formula	system	theory	remark	result
antipolar Pbca polymorph of ZrO2 containing 3.12% lanthanum in its cation sublattice and 1.56% hydrogen in its anion sublattice	stress-free, one quasi-random Zr31LaO63H cell	DFT-LDA	not checked against measurements	energy relative to the polar Pca21 phase -10.4 meV per formula unit
the reaction Co(CO)(NO)* → Co(NO)* + CO* on Al/Co-terminated CoAl(110) precovered with 11.0 O per nm²	0.91 nm² cell	rev-vdW-DF2	the surface itself rearranges; the program warned about an electronic state	Co-O distance in the transition state (breaking bond) 2.73 Å; magnitude of the transition state's imaginary frequency (rigid slab) 89 cm-1; net Bader charge on the adsorbate in the transition state -0.49 e; zero-point correction to the forward barrier -0.04 eV